First-principles data

Formula; Case; Theory; Remark; ¹⁷O quadrupolar coupling constant C_Q [MHz]
InGaZnO4 (amorphous, quench rate = 3 K/ps); "O atom (bonded to 1 In, 1 Ga and 1 Zn; 3.86 Å from the defect) at interstitial H (charge -1; as a hydroxyl; nearest metals In at 2.3 Å, Ga at 2.5 Å, In at 2.5 Å, Ga at 2.8 Å and Zn at 3.0 Å)"; HSE06 on r2SCAN geometries; "such values missed their lab check; a learned potential made the glass; metals trap two of the electrons, and in HSE06 such forms are almost never as stable as charge +1"; 4.11